{"formula": "O vacancy holding one H in amorphous In-Ge oxide (In:Ge = 5:1)", "case": "defect charge +1, H bridging Ge and In at 1.55 and 2.08 Å respectively, H to nearest O 2.60 Å", "xc": "DFT-r2SCAN", "remark": "a learned potential made the glass; this method's wavenumbers just missed their lab check", "highest-frequency H vibrational mode (harmonic) [cm^-1]": 1990, "q_Bader(H) [e]": -0.38}